Computed values

At the r2SCAN ΔSCF on HSE06 geometries level, an O atom (bonded to 3 Al at 1.74 to 2.02 Å; 4.8 Å from the defect's centre; 0.2 Å into the amorphous Al2O3 from the interface) at an O vacancy with added NH (charge 0; 1.1 Å into the amorphous In3GaZn2O8 from the interface) in a stack of bilayer of a-Al₂O₃ on top of a-In₃GaZn₂O₈ (remark: atoms' shifts narrowly missed their lab check; one small model of the interface; includes this model's interface dipole) shows an O 1s XPS peak shift toward higher binding energy from the average position inside the amorphous In₃GaZn₂O₈ before the defect is introduced of 0.66 eV. At the HSE06 ΔSCF on r2SCAN+rVV10 geometries level, an O atom (bonded to H and C, and to In of the surface) of intact adsorbed MeOH on clean InP(110) (coverage 0.68 per nm²) (remark: not checked against measurements) shows an O 1s core-level shift relative to O bonded to H and C in gas-phase methanol of -0.82 eV. At the r2SCAN ΔSCF on HSE06 geometries level, an O atom (bonded to 2 Si at 1.60 Å with an angle of 139°; 4.9 Å into the amorphous SiO2 from the interface) in a stack of SiO₂/4H-SiC(112̄0) (remark: atoms' shifts narrowly missed their lab check; one small model of the interface) shows an oxygen 1s binding energy minus its average over the interior of the amorphous SiO₂ layer of 0.18 eV. According to LAK ΔSCF on r2SCAN geometries, an O atom (neighbours Zn at 1.97 Å (which has 3 O), In at 2.24 Å (5 O), In at 2.28 Å (6 O), In at 2.31 Å (5 O); 2.75 Å from the defect) at an O vacancy holding one H (charge +1; as H on metal; the missing O was bonded to 2 In and 1 Zn; nearest metals Zn at 1.9 Å, In at 1.9 Å, In at 2.1 Å, Zn at 3.4 Å and Zn at 3.5 Å) in amorphous oxide of In and Zn in the atomic ratio 1:1 (remark: not checked against measurements; a learned potential made the glass; without the cell's charged background, about 0.2 eV higher per unit of positive charge) has an O 1s core-level binding energy shift relative to the O average in the defect-free film of 0.20 eV. According to HSE06 ΔSCF on r2SCAN+rVV10 geometries, an O atom (bonded to 2 Si of the surface) of reacted N2O (split into N2 (with no bond to the surface) and O (on Si)) on Si(100)-(2×1):H with H–Si–Si–H dimers (coverage 0.85 per nm²) (remark: not checked against measurements; other products may be lower) has an O 1s core-level shift with respect to N-bound O in gaseous N₂O of -5.78 eV. According to PBEsol ΔSCF on HSE06 geometries, an O atom (bonded to 2 Si at 1.62 to 1.63 Å with an angle of 149°; 5.1 Å into the amorphous SiO2 from the interface) in a stack of SiO2 on Si(001) (model 2) (remark: atoms' shifts narrowly missed their lab check; one small model of the interface) has an oxygen 1s binding energy minus its average over the interior of the amorphous SiO₂ layer of 0.04 eV, an initial-state O 1s core-level shift with respect to the average line position inside the a-SiO₂ of 0.12 eV and a ΔBE(O 1s) from final-state screening (vs. a-SiO₂ interior average) of -0.08 eV. According to PBEsol ΔSCF on HSE06 geometries, an O atom (bonded to 3 Al at 1.73 to 1.89 Å; 1.8 Å from the defect's centre; 3.1 Å into the amorphous Al2O3 from the interface) at an O vacancy (charge +2; 1.9 Å into the amorphous Al2O3 from the interface) in a stack of bilayer of a-HfO₂ on top of a-Al₂O₃ (remark: atoms' shifts narrowly missed their lab check; one small model of the interface; includes a wider rearrangement of the stack) has a ΔE_B(O 1s) relative to the same atom in the defect-free system of 0.88 eV, an initial-state O 1s binding energy shift relative to the same atom in the defect-free structure of 1.13 eV and a final-state relaxation contribution to the O 1s BE shift vs. the same atom with no defect of -0.25 eV. At the HSE06 ΔSCF on r2SCAN geometries level, an O atom (neighbours Ga at 1.82 Å (which has 4 O), Zn at 1.95 Å (4 O), In at 2.09 Å (3 O); 2.6 Å from the defect) at an O vacancy (charge 0; the missing O was bonded to 1 In and 3 Zn; nearest metals In at 1.4 Å, Zn at 1.7 Å, Zn at 2.1 Å, Zn at 2.4 Å and Ga at 3.7 Å) in amorphous InGaZnO4 (cooled at 270 K/ps) (remark: not checked against measurements; a learned potential made the glass) shows an O 1s core-level binding energy shift relative to the O average in the defect-free film of 0.32 eV. At the r2SCAN ΔSCF on r2SCAN+rVV10 geometries level, an O atom (in Cl2HOTi; bonded to H and Ti, and to Ti of the surface) of the adsorbed product of the step O-TiCl3* + H2O → O-TiCl2(OH)* + HCl (earlier: TiCl4 binds at O-H and loses Cl as HCl) on hydroxylated anatase TiO2(001), with 4.7 terminal OH per nm² (coverage 0.78 per nm²) (remark: not checked against measurements; the real surface's full reconstruction is left out; the product may have lower forms) shows an O 1s core-level shift with respect to O bound to 2 H atoms in gaseous H₂O of -2.29 eV, an initial-state component of the O 1s binding energy shift with respect to O coordinated by 2 H atoms in gaseous H₂O of 1.29 eV and a final-state term of ΔBE(O 1s) vs. gas-phase H₂O (reference O bonded to 2 H) of -3.58 eV. At the PBEsol ΔSCF on r2SCAN+rVV10 geometries level, an O atom (bonded to C and Si, and to Si of the surface) of intact adsorbed SiMe3(OMe) on clean (010)-oriented NiSi surface (Pnma convention, b shorter than a and c) (coverage 0.89 per nm²) (remark: not checked against measurements; the thin slab distorts; the surface is metastable, as it has a lower form) shows a core-level O 1s binding-energy shift (relative to O bonded to C and Si in gaseous SiMe3(OMe), after adding the adsorbate-free surface's work function) of 0.91 eV. According to r2SCAN ΔSCF, a Hg-for-Si substitution (HgSi) in quartz (silicon dioxide) (P3₂21) (charge -2, atom: O with 1 Si at 1.57 Å and 1 Hg at 2.13 Å, 2.1 Å from the defect) (remark: such values missed their lab check) has an O 1s core-level shift (CLS) referenced to the ideal bulk crystal of -4.11 eV, an O 1s BE shift due to initial-state effects, relative to the perfect lattice of -3.13 eV and a final-state contribution to the O 1s core-level shift relative to the perfect crystal of -0.98 eV. According to r2SCAN ΔSCF, an O atom (neighbours Zn at 1.98 Å (which has 4 O), In at 2.13 Å (6 O), In at 2.19 Å (6 O), In at 2.23 Å (5 O)) in amorphous In-Ga-Zn oxide (In:Ga:Zn = 3:1:2) (defect-free, quenched sample 2) (remark: not checked against measurements; a learned potential made the glass) has an O 1s core-level binding energy shift relative to the O average in the defect-free film of -0.52 eV. According to LAK ΔSCF on r2SCAN geometries, an O atom (of a hydroxyl; neighbours Zn at 1.94 Å (which has 4 O), In at 2.06 Å (5 O); H at 0.979 Å; 0.98 Å from the defect) at interstitial H (charge +1; as a hydroxyl; nearest metals Zn at 2.5 Å, Zn at 2.5 Å, Zn at 2.5 Å, In at 2.6 Å and In at 2.7 Å) in amorphous In-Ga-Zn-O (In:Ga:Zn = 2:1:2) (remark: a learned potential made the glass; the structure isn't a minimum in HSE06; without the cell's charged background, about 0.2 eV higher per unit of positive charge) has an O 1s core-level binding energy shift relative to the O average in the defect-free film of 0.90 eV. According to r2SCAN ΔSCF on r2SCAN+rVV10 geometries, an O atom (bonded to Ru; accepting 2 H bonds from N) of intact adsorbed RuO4 on a-Si₃N₄ with 4.3 NH₂ sites and 4.3 NH sites per nm² of surface (coverage 0.86 per nm²) (remark: not checked against measurements; one small patch, and a learned potential made the glass; the surface is metastable, as it has a lower form; a bond of the surface opens; less sure, as electrons probably drifted into a level that the hole pulls down) has an O 1s core-level shift with respect to Ru-bound O in gaseous RuO₄ of -4.76 eV and a screening term in ΔE_B(O 1s) relative to Ru-bound O in RuO₄(g) of -2.15 eV. At the LAK ΔSCF on r2SCAN geometries level, an O atom (neighbours Ga at 1.82 Å (which has 4 O), Zn at 1.94 Å (4 O), Ga at 1.97 Å (4 O); 2.6 Å from the defect) at interstitial H (charge -1; as H on metal; nearest metals Ga at 1.6 Å, Zn at 1.8 Å, Ga at 3.0 Å, Ga at 3.3 Å and Zn at 3.4 Å) in amorphous In-Ga-Zn-O (In:Ga:Zn = 1:3:2) (remark: not checked against measurements; a learned potential made the glass; usually not the lowest form at this charge; without the cell's charged background, about 0.2 eV higher per unit of positive charge) shows an O 1s core-level binding energy shift relative to the O average in the defect-free film of -0.16 eV. At the PBEsol ΔSCF on r2SCAN geometries level, an Ag–vacancy defect pair (AgZn–VO) in B4 zinc(II) oxide (charge +1, atom: O with 3 Zn at 1.93 to 1.94 Å and 1 Ag at 2.28 Å, 2.3 Å from the defect) (remark: such values missed their lab check) shows an O 1s core-level shift (CLS) referenced to the ideal bulk crystal of -0.23 eV.